Simulation summary

In₄AlGaS₆ (indium aluminum gallium sulfide), nanosheet
functional: DFT (PBEsol)
mean distance to the nearest neighbour: 2.403 Å
height between the outermost atoms: 5.193 Å
lattice constant a: 3.728 Å
lattice constant b: 19.46 Å
mean distance from the S site to its 3 nearest neighbours: 2.453 Å